First-principles data

A (11$\bar{2}$0) slab of Al$_2$LaMgPt$_4$ (R$\bar{3}$m) (thickness t = 8.6 Å) was studied in r²SCAN+rVV10, where its surface energy equals 1.63 J/m2. A (010) slab of MgPb$_3$S$_3$Se (Cm) (thickness t = 4.1 Å) was studied in HISS (remark: doubtful: it includes the strain energy of another functional's geometry), where its surface energy equals 0.19 J/m2.